Calculated properties

Within r2SCAN on r2SCAN+rVV10 geometries, the 7-cation-layer free-standing (001) slab of C2/m θ-Al2O3 (clean slab, indexed to a 11.8 × 2.9 × 5.6 Å bulk cell) (remark: not checked against measurements) is found to have a surface energy γ (mean of both faces) of 1.92 J/m2, an energy relative to the bulk α (corundum, R-3c) phase of 346.5 meV per cation, an energy of the crystal that it was cut from relative to the bulk α (corundum, R-3c) phase of 54.6 meV per cation and an absolute value of the vacuum-level discontinuity across the film of 1.78 eV.